Computed values

Q: What does GGA-PBEsol give for a neutral interstitial nitrogen atom (N<sub>i</sub>) in bcc W (simulation box of 32 atoms)?
A: The greatest distance moved by any host atom is 0.341 Å.

Q: What does GGA-PBE give for a neutral niobium interstitial (Nb<sub>i</sub>) in 211 MAX phase AlCNb<sub>2</sub> (simulation box of 32 atoms)?
A: The greatest distance moved by any host atom is 1.771 Å.

Q: What does rVV10 give for a neutral germanium interstitial (Ge<sub>i</sub>) in Bi<sub>2</sub>GeTe<sub>4</sub> [#166] (simulation box of 28 atoms)?
A: The greatest distance moved by any host atom is 0.256 Å.

Task: estimate the GGA-PBE result for a neutral As interstitial in Ga4AlAs5 [Cm] (30-atom cell).
Answer: greatest distance moved by any host atom 1.261 Å

Q: What does GGA-PBEsol give for a neutral interstitial lithium atom (Li<sub>i</sub>) in CsGaTe<sub>2</sub> [#15] (simulation box of 32 atoms)?
A: The greatest distance moved by any host atom is 0.482 Å.

Task: estimate the r²SCAN result for a neutral interstitial xenon atom (Xe<sub>i</sub>) in ordered Sn<sub>1.5</sub>Si<sub>1.5</sub>N<sub>4</sub> [#6] (simulation box of 28 atoms).
Answer: greatest distance moved by any host atom 0.394 Å

Q: What does rev-vdW-DF2 give for a neutral interstitial copper atom (Cu<sub>i</sub>) in 2H-S<sub>2</sub>W [#194] (simulation box of 24 atoms)?
A: The greatest distance moved by any host atom is 0.180 Å.

Q: What does GGA-PBEsol give for a neutral nitrogen interstitial (N<sub>i</sub>) in ordered Sc<sub>0.25</sub>In<sub>0.5</sub>Al<sub>0.25</sub>N [#12] (simulation box of 32 atoms)?
A: The greatest distance moved by any host atom is 0.676 Å.

Task: estimate the r²SCAN result for a neutral H interstitial in NiIn2 [Fm-3m] (24-atom cell).
Answer: greatest distance moved by any host atom 0.092 Å

Q: What does GGA-PBE give for a neutral copper interstitial (Cu<sub>i</sub>) in 2H-CuInO<sub>2</sub> [#194] (simulation box of 32 atoms)?
A: The greatest distance moved by any host atom is 0.315 Å.

Task: estimate the PBE+D3(BJ) result for the neutral nitrogen vacancy (V<sub>N</sub>) in AlBNP [#160] (simulation box of 28 atoms).
Answer: greatest distance moved by any host atom 0.077 Å

Q: What does GGA-PBEsol give for a neutral interstitial nitrogen atom (N<sub>i</sub>) in Co<sub>2</sub>Zr [#227] (simulation box of 24 atoms)?
A: The greatest distance moved by any host atom is 0.468 Å.

Q: What does GGA-PBE give for a neutral silver interstitial (Ag<sub>i</sub>) in Ag<sub>3</sub>Br<sub>2</sub>I [#164] (simulation box of 24 atoms)?
A: The greatest distance moved by any host atom is 0.300 Å.

Task: estimate the PBE+D3(BJ) result for a neutral sulfur interstitial (S<sub>i</sub>) in ordered AlSe<sub>0.5</sub>S<sub>0.5</sub> [#160] (simulation box of 28 atoms).
Answer: greatest distance moved by any host atom 0.947 Å

Task: estimate the GGA-PBE result for a neutral interstitial lithium atom (Li<sub>i</sub>) in cubic diamond (C) (simulation box of 32 atoms).
Answer: greatest distance moved by any host atom 0.090 Å

Task: estimate the r²SCAN result for a neutral Ga vacancy (3-fold site) in Ga3AsN2 [Cmc21] (36-atom cell).
Answer: greatest distance moved by any host atom 0.699 Å

Q: What does GGA-PBEsol give for a neutral rhenium interstitial (Re<sub>i</sub>) in hexagonal close-packed Re (simulation box of 36 atoms) (remark: doubtful: the cell's symmetry or starting geometry may have kept it from a lower structure)?
A: The greatest distance moved by any host atom is 0.451 Å.

Task: estimate the r²SCAN result for a neutral interstitial copper atom (Cu<sub>i</sub>) in Cl<sub>2</sub>Pb [#225] (simulation box of 24 atoms).
Answer: greatest distance moved by any host atom 1.317 Å

Q: What does GGA-PBEsol give for a neutral interstitial oxygen atom (O<sub>i</sub>) in Ge [#141] (32-atom supercell at +0.5% (001) epitaxial strain)?
A: The greatest distance moved by any host atom is 0.433 Å.

Q: What does GGA-PBE give for a neutral interstitial hydrogen atom (H<sub>i</sub>) in ordered In<sub>0.5</sub>Ga<sub>0.5</sub>P<sub>0.5</sub>Sb<sub>0.5</sub> [#17] (simulation box of 32 atoms)?
A: The greatest distance moved by any host atom is 0.708 Å.

Task: estimate the GGA-PBEsol result for a neutral interstitial lithium atom (Li<sub>i</sub>) in ordered Sc<sub>0.5</sub>In<sub>0.5</sub>N [#166] (+1.6% equibiaxial strain in (0001) ∥ cubic {111}, supercell size: 28 atoms).
Answer: greatest distance moved by any host atom 0.262 Å

Q: What does GGA-PBE give for the neutral oxygen vacancy (V<sub>O</sub>) (next to 2 Al) in ordered In<sub>0.5</sub>GaAl<sub>0.5</sub>O<sub>3</sub> [#8] (simulation box of 30 atoms)?
A: The greatest distance moved by any host atom is 0.603 Å.

Task: estimate the GGA-PBE result for a neutral indium interstitial (In<sub>i</sub>) in GaIn<sub>2</sub>N<sub>3</sub> [#156] (simulation box of 36 atoms).
Answer: greatest distance moved by any host atom 1.994 Å

Q: What does GGA-PBEsol give for a neutral interstitial hydrogen atom (H<sub>i</sub>) in MgO<sub>6</sub>V<sub>2</sub> [#12] (simulation box of 27 atoms)?
A: The greatest distance moved by any host atom is 0.187 Å.

Task: estimate the GGA-PBE result for a neutral interstitial hydrogen atom (H<sub>i</sub>) in O<sub>5</sub>Ta<sub>2</sub> [#65] (simulation box of 28 atoms).
Answer: greatest distance moved by any host atom 0.405 Å

Q: What does GGA-PBE give for a neutral lead interstitial (Pb<sub>i</sub>) in KPb<sub>2</sub> [#227] (simulation box of 24 atoms)?
A: The greatest distance moved by any host atom is 1.378 Å.

Task: estimate the GGA-PBE result for a neutral interstitial hydrogen atom (H<sub>i</sub>) in HfMgO<sub>8</sub>Ta<sub>2</sub> [#3] (simulation box of 24 atoms).
Answer: greatest distance moved by any host atom 0.213 Å

Task: estimate the r²SCAN result for a neutral interstitial hydrogen atom (H<sub>i</sub>) in rock-salt SbSn [#225] (simulation box of 32 atoms).
Answer: greatest distance moved by any host atom 0.297 Å

Q: What does GGA-PBEsol give for a neutral germanium interstitial (Ge<sub>i</sub>) in orthorhombic GePd (simulation box of 32 atoms)?
A: The greatest distance moved by any host atom is 1.997 Å.

Task: estimate the GGA-PBEsol result for a neutral indium interstitial (In<sub>i</sub>) in ordered In<sub>0.75</sub>Ga<sub>0.25</sub>As<sub>0.5</sub>Sb<sub>0.5</sub> [#6] (simulation box of 32 atoms).
Answer: greatest distance moved by any host atom 1.576 Å

Task: estimate the GGA-PBEsol result for a neutral interstitial lithium atom (Li<sub>i</sub>) in Al<sub>2</sub>B<sub>4</sub>N<sub>5</sub>P [#21] (simulation box of 24 atoms).
Answer: greatest distance moved by any host atom 0.122 Å

Q: What does GGA-PBE give for a neutral Se interstitial in ZnSe [P6422] (24-atom cell)?
A: The greatest distance moved by any host atom is 1.189 Å.